[PET-OMAD-S (machine-learned potential)] Cs2Zn2SbP in P-6m2, P-6m2 order with 50% unlike pairs: volume per atom = 31.3 Å^3/atom
[HSE06+D3] alpha-oxygen (O), ε = +2% along [010], all other strain components zero: shortest O nearest-neighbour distance = 1.210 Å, longest O–X distance (X = first-shell neighbor) = 1.210 Å
[HSE06] Hf1 In2 Rh4 Si1 in P4/mmm, #123, under biaxial strain of -1% in the (001) plane: volume per atom = 15.4 Å^3/atom
[PBEsol] Ag8Zr in I4/mmm (remark: without LO-TO splitting): highest phonon wavenumber at q = 0 (without LO–TO splitting) = 177 cm⁻¹
[PBEsol+D3(BJ)] Al2 As3 Ga2 P1 in P3m1, #156, under uniaxial strain of +1% in the [0001] direction: volume per atom = 21.9 Å^3/atom
[HSE06] Pb3Ge5Se2Te6 in Cm: calculated smallest valence-to-conduction band gap at the same k-point = 0.796 eV
[HSE06] Ag1 I1 Ni2 O6 in R3, #146, under biaxial strain of +2% in the (0001) plane (remark: not the ground state): out-of-plane strain ε⊥ for the (0001) orientation = -1.618 %
[PBEsol] full-Heusler MnCo₂Al: average DOS within approximately ±0.2 eV of the Fermi level = 0.519 states/eV per atom, average band velocity magnitude at EF = 1.527 10⁵ m/s, max. atomic spin moment ms = 2.604 μ_B